Calculated properties

compound  symmetry  system  functional  result  measured
monoclinic V3O7  C2/c  -  r2SCAN+U  ρ 3.59 g/cc; energy above the lowest-energy combination of other phases -1 meV per atom  density = 3.46 g/cm³ (single crystal, macroscopic density)
CaMgSi  P4/nmm  -  r²SCAN  ρ 2.20 g/cc; energy above the lowest-energy combination of other phases 25 meV per atom; cohesive energy (E_coh) 3.30 eV/atom  -
C2SF6  P21/m  -  r2SCAN+rVV10  ρ 2.41 g/cc; energy above the lowest-energy combination of other phases 551 meV per atom; cohesive energy (E_coh) 3.79 eV/atom  -
C2H6S2  P21/c  -  r2SCAN+D4  ρ 1.35 g/cc; energy above the lowest-energy combination of other phases 53 meV per atom  -
tetragonal WY2O6  I-42m  -  r²SCAN  ρ 5.92 g/cc; energy above the lowest-energy combination of other phases 110 meV per atom; cohesive energy (E_coh) 6.91 eV/atom  WY2O6 (P21/m): density = 6630 kg/m³, or 6.63 g/cm³
orthorhombic RuY3Ge2  Pnma  -  PBEsol  ρ 6.38 g/cc; energy above the lowest-energy combination of other phases 36 meV per atom; DOS at E_F 0.68 per eV per atom  -
rhombohedral Al2C3N6  R-3c  -  r²SCAN  ρ 2.47 g/cc; energy above the lowest-energy combination of other phases 70 meV per atom; cohesive energy (E_coh) 5.87 eV/atom  -
cubic Zn2Ti4O  Fd-3m  -  r²SCAN  ρ 5.84 g/cc; energy above the lowest-energy combination of other phases 37 meV per atom; cohesive energy (E_coh) 4.47 eV/atom; DOS at E_F 0.52 per eV per atom  -
VTe5  Cmcm  -  r²SCAN  ρ 5.72 g/cc; energy above the lowest-energy combination of other phases 61 meV per atom; cohesive energy (E_coh) 2.88 eV/atom; DOS at E_F 0.12 per eV per atom  -
rhombohedral Pb3K4O8  R-3m  -  r²SCAN  ρ 5.64 g/cc; energy above the lowest-energy combination of other phases 77 meV per atom; cohesive energy (E_coh) 3.57 eV/atom  -
orthorhombic Ga2MgGeN4  Pmn2_1  -  r2SCAN+rVV10  ρ 5.29 g/cc; energy above the lowest-energy combination of other phases 4 meV per atom; cohesive energy (E_coh) 4.64 eV/atom  -
orthorhombic Ga8Pd3Ca3  Immm  -  r²SCAN  ρ 6.36 g/cc; energy above the lowest-energy combination of other phases 15 meV per atom; cohesive energy (E_coh) 3.60 eV/atom; DOS at E_F 0.28 per eV per atom  -
Cu2GeTe2Se  Cc  -  r²SCAN  ρ 5.86 g/cc; energy above the lowest-energy combination of other phases 40 meV per atom; DOS at E_F 0.13 per eV per atom  -
rhombohedral RbSbF6  R-3  -  r²SCAN  ρ 4.14 g/cc; energy above the lowest-energy combination of other phases -272 meV per atom; cohesive energy (E_coh) 3.86 eV/atom  -
orthorhombic Co5Fe3  Cmmm  -  r²SCAN  ρ 8.49 g/cc; energy above the lowest-energy combination of other phases 15 meV per atom; cohesive energy (E_coh) 4.85 eV/atom; DOS at E_F 0.68 per eV per atom  -
orthorhombic PtCoTi  Cmcm  -  r²SCAN  ρ 12.15 g/cc; energy above the lowest-energy combination of other phases 59 meV per atom; cohesive energy (E_coh) 5.64 eV/atom; DOS at E_F 0.54 per eV per atom  -
double perovskite RuGdSr2O6  -  -  r²SCAN  ρ 6.32 g/cc; energy above the lowest-energy combination of other phases -15 meV per atom; cohesive energy (E_coh) 5.78 eV/atom  -
hexagonal Ga2Ca  P6_3/mmc  no spin  r²SCAN  ρ 4.73 g/cc; cohesive energy (E_coh) 3.19 eV/atom; DOS at E_F 0.092 per eV per atom  -